Simulation summary

Calculations on Ni2AuSn4 (R-3m) (averaged over orientations, single crystal with fully diffuse surfaces) with r²SCAN + a Boltzmann size-effect model (remark: not checked against measurements; its bulk resistivity comes from a calculation that missed its lab check) yield a ρ(295 K) of a square wire, w = h = 5 nm of 43.7 μΩ cm, a ρ(295 K) of a square wire, w = h = 10 nm of 27.4 μΩ cm, a ρ(295 K) of a square wire, w = h = 20 nm of 19.2 μΩ cm and a ρ(295 K) of a square wire, w = h = 50 nm of 14.3 μΩ cm.
With r²SCAN + a Boltzmann size-effect model, we obtain for CaNiIn₄ (Cmcm) (J ∥ [101̄] on (111), single crystal, Fuchs-Sondheimer-type diffuse surfaces with p = 0) (remark: not checked against measurements; its bulk resistivity comes from a calculation that missed its lab check) a ρ(295 K) of a square wire, w = h = 5 nm of 44.0 μΩ cm, a ρ(295 K) of a square wire, w = h = 10 nm of 28.5 μΩ cm and a ρ(295 K) of a square wire, w = h = 20 nm of 20.7 μΩ cm.
With r²SCAN + a Boltzmann size-effect model, we obtain for Ni3Sn4 (C2/m) ((110) top surface, current along [001], single crystal with fully diffuse surfaces) (remark: not checked against measurements; its bulk resistivity comes from a calculation that missed its lab check) a ρ(295 K) of a square wire, w = h = 5 nm of 33.8 μΩ cm, a ρ(295 K) of a square wire, w = h = 10 nm of 24.4 μΩ cm and a ρ(295 K) of a square wire, w = h = 20 nm of 19.4 μΩ cm.